First-principles data

DFT-r2SCAN predicts that Sr substituting for K in rhombohedral KNbO3 (R3m) (1 in 7) (remark: doubtful: it includes the strain energy of another functional's geometry) has a ΔE$_{sub}$ of -2.4 eV.
DFT-PBE predicts that a Co$_{\mathrm{Cu}}$ center (site 3 of 3) in eta2-CuAl (1 in 15) (remark: doubtful: it includes the strain energy of another functional's geometry) has a ΔE$_{sub}$ of -0.7 eV.